compound	symmetry	case	measured	method	result
cinnabar-type cadmium telluride	-	substitutional selenium impurity at the tellurium site (Se_Te), 1 of 12 replaced	undoped CdTe (cubic, F-43m): band gap = 1.44 eV (direct)	HSE06	theoretical widest DOS gap near the Fermi level EF 0.948 eV; theoretical electronic gap between occupied and empty levels 0.948 eV
ZnCuPd₃	Cmcm	-	-	GAM	theoretical energy band gap 0.00 eV